With hybrid DFT (HSE06), we obtain for La4Ti5TcO18 [P-3] a volume of 12 Å³ per atom.

Calculations on MoPNSe3 [P-1] with r2SCAN+rVV10 yield a volume of 20 Å³ per atom.

Calculations on BiGaO3 [P63/mmc] with DD-r2SCANH with spin-orbit coupling yield a calculated band gap of 2.5 eV.

Calculations on LiCaFeN2 [P3m1] with r2SCANh yield a largest atomic moment of 3.46 μB, a magnetisation of 0.00 T and a lead of parallel spins over the best other order of -268 meV per magnetic atom.

With r2SCAN+rVV10, we obtain for Cu2HfRuS5 [I-4] a calculated band gap of 0.0 eV.

With DFT (r2SCAN), we obtain for Pa2ZnSi2 (210) [P4/mbm] a work function of 4.0 eV.

With r2SCAN+rVV10, we obtain for C5H4O3N2S2 [P-1] a net magnetic moment of 0.0 μB per atom.

With DFT (r2SCAN), we obtain for ZnPt3O4 (021) [Cmmm] an ionization potential of 5.2 eV.